Simulation summary

bixbyite-phase Y2O3 (111) surface after fluorination (3.1 × 10¹⁴ bridging F atoms/cm²), surface Y atom (bonded to 4 O and 2 F, and to Cl of the adsorbate; 0.9 Å below the adsorbate-free surface's top heavy atom) beside reacted SiMe3Cl (split into C3H9Si (on O) and Cl (on Y)), areal coverage of 0.52 per square nanometer
functional: r2SCAN on r2SCAN+rVV10 geometries
remark: other products may be lower
Bader effective charge of yttrium in the ground state: 2.24 e
Bader charge on core-ionised Y, counting the hole's positive charge: 2.55 e

excess Y atom dissolved in methylated organosilicate (SiCOH), one –CH3 per Si, charge 0 e, most stable site in each amorphous cell, cell-averaged
functional: r2SCAN
remark: the glass is a bond-switching model
Bader partial charge of yttrium: 2.04 e
total magnetization: 1 Bohr magnetons